DFT results

Formula	Symmetry	measured	Method	Shear modulus [GPa]	Young's modulus (Y) [GPa]	Poisson ratio (ν)	Density [g/cm3]	Inverse volume compressibility [GPa]	Universal anisotropy factor A_U
CaF2	Fm-3m	shear modulus = 42 GPa (cubic, 293 K, polycrystal average from single-crystal data), Young's modulus = 110 GPa (295.5 K, Hill average of single-crystal constants), Poisson's ratio = 0.28 (polycrystal, hot forged), density = 3.18 g/cm³ (CaF2 type), bulk modulus = 81 GPa (fluorite, isothermal, zero pressure)	DFT (r2SCAN)	44.3	114	0.29	3.22	89.7	0.38